Simulation summary

Q: What does r²SCAN+rVV10 give for a C atom (bonded to 3 H and C; one of 4 alike) of intact adsorbed Si(OEt)4 on amorphous InGaZnO4 with 6.9 OH per nm² (coverage 0.86 per nm²) (remark: one small patch, and a learned potential made the glass; the surface is metastable, as it has a lower form; partly dissociated, with a bond stretched by over 18%; a bond of the surface opens)?
A: The C–H bond length is 1.09 angstrom, the bond length d(C-C) is 1.52 angstrom and the height above the topmost non-hydrogen atom of the adsorbate-free surface is 1.7 angstrom.

Q: What does rev-vdW-DF2//r²SCAN+rVV10 give for the reaction Al* + 3 F* + 3 Sn(acac)2(g) → Al vacancy + Al(acac)3(g) + 3 SnF(acac)(g) at a top Al atom (originally bonded to 5 F) on alpha-AlF₃(11-20) (A = 1.39 nm² per surface cell) (remark: r2SCAN+rVV10 missed its lab check on which materials etch)?
A: The ΔE_rxn per atom removed (overall reaction) is 1.83 eV.

Q: What does r²SCAN+rVV10 give for a surface Ru atom (bonded to O and 9 Ru, and to P of the adsorbate; 1.0 Å below the adsorbate-free surface's top heavy atom; one of 2 alike) beside reacted PH3 (split into PH2 (on Ru) and H (on Ru)) on Ru(0001)-(2×2) with 0.25 ML of O in hcp sites (adsorbed at a surface density of 0.99 × 10¹⁴ per cm²) (remark: other products may be lower)?
A: The Ru–O bond length is 2.07 angstrom, the smallest bond length d(Ru–Ru) is 2.57 angstrom, the longest Ru–Ru bond length is 2.87 angstrom and the Ru–P(ads) bond length is 2.33 angstrom.

Q: What does r²SCAN+rVV10 give for an unsupported (111) nanosheet comprising 5 cationic layers of orthorhombic Pca21-HfO₂ (substitutional N (positive side) and F (negative side) on O sites, 1 of each per 45 Å², polar c-axis) (remark: not checked against measurements)?
A: The surface energy σ (mean of both faces, relative to the crystal and free HF and NH3 and H2O at 0 K) is 1.8 J/m^2, the energy relative to the bulk monoclinic (P21/c) phase and free HF and NH3 and H2O at 0 K is 545.7 meV per cation, the energy of the parent bulk crystal relative to the bulk monoclinic (P21/c) phase is 44.8 meV per cation, the energy change from the bare film (per pair of charges put on the faces, taking up HF and NH3 and giving off H2O, negative if favorable) is 0.133 eV, the vacuum level step across the film (positive-polarization side minus negative-polarization side) is -0.38 eV and the ionisation potential shift relative to the clean slab (measured from the bulk valence band maximum, averaged over the two faces) is -0.32 eV.

Task: estimate the DFT (r2SCAN) result for an O atom (bonded to 3 In and 1 Ga; 3.06 Å from the defect) at interstitial H (charge -1; as H on metal; nearest metals In at 1.7 Å, In at 2.1 Å, Zn at 2.5 Å, In at 3.2 Å and In at 3.4 Å) in amorphous In-Ga-Zn oxide (In:Ga:Zn = 2:1:1) (remark: such values missed their lab check; a learned potential made the glass; usually not the lowest form at this charge; includes a lasting rearrangement of the glass).
Answer: ¹⁷O quadrupolar coupling constant C_Q 3.16 MHz and EFG asymmetry parameter η 0.30

Task: estimate the scalar-relativistic CCSD(T) result for a pair of neutral F and Ba atoms in vacuum (most stable electronic state found, E = 0 for the dissociated atoms) (remark: not checked against measurements).
Answer: V(r = 1.2 Å) 25.07 eV, V(r = 1.3 Å) 13.87 eV, V(r = 1.4 Å) 6.821 eV, V(r = 1.5 Å) 2.225 eV, V(r = 1.6 Å) -0.848 eV and V(r = 1.8 Å) -4.248 eV

Q: What does transition-state theory on r²SCAN+rVV10 give for the reaction N-H* + RuO4 → N-RuO3(OH)* on amorphous Si₃N₄, surface groups: 4.3 NH₂/nm² + 4.3 NH/nm² (1.16 nm² surface unit cell, gas-phase pressure of 10 Pa) (remark: this method missed its lab check on sticking probabilities; a lower path may exist; a spin crossing wasn't calculated; an electron probably moves on adsorption; its edge-sharing tetrahedra may be unusually reactive; its electronic state is in doubt; one patch of a glass that a learned potential made; the slab has a lower form; with estimated vibrations)?
A: The log₁₀ of the Arrhenius prefactor for the surface reaction starting from the adsorbed state, in s⁻¹, at 250 °C is 13.8 and the log10(k/s⁻¹) from the adsorbed state at 250 °C is 2.2.

Task: estimate the B2GP-PLYP-D3(BJ)//ωB97X-D3(BJ) result for gaseous MnCpF (name: (cyclopentadienyl)fluoromanganese) (remark: not checked against measurements; spin-contaminated; an electronic state is unsure).
Answer: vertical first electron affinity -0.02 eV

Q: What does r²SCAN + harmonic transition-state theory give for a regular O atom near the interface of amorphous SiO2 on amorphous InGaZnO4 (model 2) (3.2 Å into the amorphous InGaZnO4 from interface 1, total charge +1, reaction: O-H → H on another O, sought towards the channel's middle) (remark: one path at one site in one model; only H's modes are counted; no tunnelling; not checked against measurements)?
A: The hydrogen-to-deuterium isotope effect on the forward reaction rate at 125 °C is 3.7, the hydrogen-to-deuterium isotope effect on the forward reaction rate at 400 °C is 2.4, the KIE (k_H/k_D) of the reverse reaction at 125 °C is 3.9 and the KIE (k_H/k_D) of the reverse reaction at 400 °C is 2.4.

Q: What does optB88-vdW//r²SCAN+rVV10 give for the reaction O-H* + Si3H8 → O-SiH(SiH3)2* + H2 on amorphous SiO₂ with 4.1 OH/nm² (slab cell with a surface area of 1.45 nm²) (remark: r2SCAN+rVV10 missed its lab check on barriers; one patch of a glass that a learned potential made; the slab has a lower form)?
A: The E_a from the adsorbed state is 1.69 eV and the energy of the transition state with respect to the separated reactants is 0.79 eV.

Q: What does hybrid DFT (HSE06) give for a V_Zn center in wurtzite ZnO (charge -1, spin 1/2, about Cs symmetry, nucleus: Zn with 4 O at 1.96 to 1.99 Å, 3.55 Å from the atom with the most spin, mean of 2 alike) (remark: the isotropic part lacks core polarization)?
A: The ⁶⁷Zn HFC tensor eigenvalue of least magnitude is -0.86 MHz, the intermediate-magnitude principal value of the ⁶⁷Zn hyperfine tensor is -1.06 MHz and the ⁶⁷Zn A-tensor principal value (largest by magnitude) is -1.12 MHz.

Task: estimate the r²SCAN ΔSCF result for a Zrᵢ center in monoclinic ZrO₂ (P2₁/c) (charge +4, atom: Zr with 7 O at 2.08 to 2.22 Å, 3.3 Å from the defect) (remark: such values missed their lab check, which had only other elements).
Answer: Zr 3d core-level shift relative to the perfect crystal 0.82 eV, initial-state component of the zirconium 3d XPS chemical shift, referenced to the defect-free host 0.83 eV and final-state contribution to the Zr 3d core-level shift relative to the perfect crystal -0.01 eV

Task: estimate the RPBE//rev-vdW-DF2 result for the reaction CHCCHCHC* → CCHCHC* + CH* on Si-terminated C49-TiSi2(021) (axes a < c < b) (remark: the barrier may be too low, as DFT didn't follow the whole path).
Answer: barrier height from the adsorbed reactant to the transition state 1.51 eV

Q: What does RPBE//r²SCAN+rVV10 give for the etch step (*Si)2(*SiBr)SiBr → (*Si)2SiBr2 + *Si (Br moving from its neighbour; once the site has reacted with 1 Br2) on adsorbate-free Si(100)-p(2×2), buckled dimers (A = 1.18 nm² per surface cell) (remark: not checked against measurements; other bonds change too; the product isn't quite the equation's)?
A: The reaction energy is 0.37 eV.

Q: What does hybrid DFT (HSE06) give for a C_O center in ZrHfO₄ (Pc) (polar orthorhombic phase, Hf and Zr in alternate (001) planes, charge +1, spin 1/2, on the O site with 2 Hf and 2 Zr at a mean 2.19 Å, about C1 symmetry, nucleus: Hf with 6 O at 2.06 to 2.25 Å and 1 C at 2.36 Å, 2.36 Å from the atom with the most spin) (remark: this charge is never the stable one; the isotropic part lacks core polarization)?
A: The smallest-magnitude principal value of the ¹⁷⁷Hf hyperfine tensor is 68.1 MHz, the ¹⁷⁷Hf principal hyperfine coupling constant (middle by magnitude) is 69.3 MHz and the ¹⁷⁷Hf principal hyperfine coupling constant (largest in magnitude) is 91.6 MHz.

Q: What does r²SCAN+rVV10 give for PH₃ adsorbed on the hydroxylated bixbyite Y₂O₃ (111) surface (3.1 bridging OH nm⁻²) (0.52 intact molecules per nm²)?
A: The shortest bond length between an P atom of the adsorbate and an Y atom of the surface is 3.17 angstrom and the largest change in d(P–H) from the free to the adsorbed molecule is -0.006 angstrom.

Q: What does HSE06-D3(BJ)//r²SCAN+rVV10 give for the reaction O-H* + SiH2(NEt2)2 → O-SiH2(NEt2)* + HNEt2 (first ligand exchange) on hydroxylated α-Al2O3(0001), with 15.3 bridging OH per nm² (1.37 nm² cell) (remark: r2SCAN+rVV10 missed its lab check on barriers)?
A: The activation barrier from the adsorbed state is 0.59 eV, the E_TS − E(separated reactants) is -0.31 eV, the activation energy of the reverse reaction starting from the adsorbed products is 1.20 eV and the maximum uphill energy along the full pathway through desorption, from any state to any later one is 0.63 eV.

Q: What does harmonic transition-state theory on rev-vdW-DF2 give for the reaction Rh(CH2CHCHCH2)(Cp)* + O* → Rh(cyclo[CCHCHCHCH])(CH2CHCHCH2)* + OH* on Rh(211) (remark: this method missed its lab check on barriers; DFT didn't follow the whole path)?
A: The log10(k_f/s⁻¹) at 200 °C, per site at unit coverages is -3.4, the log10(k_f/s⁻¹) at 300 °C, per site at unit coverages is -0.5, the log10(k_f/s⁻¹) at 400 °C, per site at unit coverages is 1.5 and the log10 of the reverse rate constant in s⁻¹ at 300 °C, per site at unit coverages is -9.8.

Task: estimate the harmonic transition-state theory on r²SCAN+rVV10//rev-vdW-DF2 result for the reaction BHI* → BI* + H* on Mo(110) (remark: the same calculation in rev-vdW-DF2 missed its lab check on barriers; the barrier may be far too high, as the path may not begin at the reactant's lowest pose; only an estimate, as no saddle converged).
Answer: 200 °C forward rate constant, log10(k/s⁻¹) 10.0, 300 °C forward rate constant, log10(k/s⁻¹) 10.5, 400 °C forward rate constant, log10(k/s⁻¹) 10.9 and log10 of the reverse rate constant in s⁻¹ at 300 °C, per site at unit coverages 9.1

Q: What does r²SCAN-D4//ωB97X-D3(BJ) give for the gas-phase electron-impact dissociative ionization CoCl₂(NH₂) + e⁻ → NH₂⁺ + CoCl₂ + 2e⁻ (remark: not checked against measurements)?
A: The reaction threshold energy from thermochemistry at 0 K is 13.01 eV.

Q: What does transition-state theory on r²SCAN+rVV10 give for the ligand transfer F* + SiHCl(CH3)2 → Cl* + SiHF(CH3)2, which hands Cl to a top Ga atom (originally bonded to 5 F) on fivefold-coordinated site on GaF₃(01-12) (A = 2.01 nm² per surface cell) (remark: this method missed its lab check on barriers)?
A: The log10 k (k in s⁻¹) at 150 °C, starting from the adsorbed state is 6.2, the log10 k (k in s⁻¹) at 250 °C, starting from the adsorbed state is 7.4 and the log10 k (k in s⁻¹) at 350 °C, starting from the adsorbed state is 8.1.

Task: estimate the scalar-relativistic Hartree-Fock result for an isolated pair of neutral Al and As atoms (lowest electronic state found, relative to the separate atoms) (remark: not checked against measurements).
Answer: V(r = 0.5 Å) 867.5 eV, V(r = 0.6 Å) 506.0 eV, V(r = 0.7 Å) 291.9 eV, V(r = 0.8 Å) 173.9 eV, V(r = 0.9 Å) 108.9 eV and V(r = 1 Å) 71.41 eV

Task: estimate the rev-vdW-DF2 result for Al(N(CH₃)₂)F₂ fragment on the aluminum-terminated Al₃Ti(110) surface (remark: this method missed its lab check).
Answer: adsorption energy E_ads (negative = bound) -2.50 eV and E_form (ref. Al(s), CH₄(g), NH₃(g), HF(g), H₂(g)) -3.49 eV

Task: estimate the rev-vdW-DF2 result for ZnBr₂ (I4₁/acd).
Answer: shortest bromine-zinc distance 2.433 angstrom

Q: What does harmonic transition-state theory on r²SCAN+rVV10//rev-vdW-DF2 give for the reaction Ti(NH2)CpCl2* → Ti(HCl)Cp(NH)Cl* on N/Ti-terminated TiN(100) (remark: the same calculation in rev-vdW-DF2 missed its lab check on barriers; no saddle, and the path may rise further)?
A: The 200 °C forward rate constant, log10(k/s⁻¹) is -31.9, the 300 °C forward rate constant, log10(k/s⁻¹) is -23.4 and the 400 °C forward rate constant, log10(k/s⁻¹) is -17.4.

Q: What does r²SCAN + spin-orbit coupling give for GaNiLu (Pnma) (after r2SCAN structural relaxation, unit cell with b < a < c)?
A: The ballistic conductance per unit area across the (111) plane is 0.551 ×10¹⁵ S/m².

Task: estimate the HSE06 on r²SCAN geometries result for an O atom (bonded to 3 In and 1 Zn; 3.27 Å from the defect) at an O vacancy (charge 0; the missing O was bonded to 1 In and 3 Zn; nearest metals In at 1.3 Å, Zn at 1.7 Å, Zn at 2.4 Å, Zn at 2.6 Å and Zn at 3.5 Å) in amorphous In-Zn-O with In:Zn = 1:2 (remark: such values missed their lab check; a learned potential made the glass).
Answer: ¹⁷O quadrupolar coupling constant C_Q -1.44 MHz

Q: What does rev-vdW-DF2 give for the reaction AlH(N(CH3)2)* → AlH* + N(CH3)2* on Al-terminated RuAl(100)?
A: The length of the breaking Al-N bond in the transition state is 3.72 angstrom, the modulus of the imaginary harmonic frequency of the transition structure on a rigid slab is 90 cm^-1, the transition-state net Bader charge of the adsorbate is -1.33 e and the change in forward activation energy on including zero-point energy is -0.08 eV.

Q: What does rev-vdW-DF2 give for Al(CH₃)Cl₂ adsorbed on IrAl(110) exposing both Al and Ir atoms?
A: The longest Al–Cl bond in the adsorbed species is 2.35 angstrom.

Task: estimate the ωB97X-D3(BJ) result for gaseous La(NH2)2 (name: diamidolanthanum).
Answer: La–N interatomic distance (central atom to ligand) 2.279 angstrom and N–La–N valence angle 114 degrees

Task: estimate the DFT (r2SCAN) result for an O atom (bonded to 2 In and 2 Ga at 1.90 to 2.54 Å) in amorphous In-Ga-O with In:Ga = 1:5 (defect-free, melt-quenched sample 1) (remark: such values missed their lab check; a learned potential made the glass).
Answer: ¹⁷O quadrupolar coupling constant C_Q 3.99 MHz and EFG asymmetry parameter η 0.44

Task: estimate the r²SCAN+rVV10 result for silicon and cerium co-doped tetragonal-phase ZrO₂ (P42/nmc), at 6.25% and 6.25% of cation sites, respectively (zero external stress, random alloy modelled by one Zr₂₈Si₂Ce₂O₆₄ SQS) (remark: this method missed its lab check; the tetragonal cell is distorted, and is tetragonal only on average; the cell is held, and may deform if free).
Answer: orientationally averaged static dielectric constant, clamped cell 45.7, smallest principal static relative permittivity, strain-clamped 20.5, middle principal static relative permittivity at fixed strain 43.7 and greatest principal value of the static relative permittivity tensor at zero strain change 73.0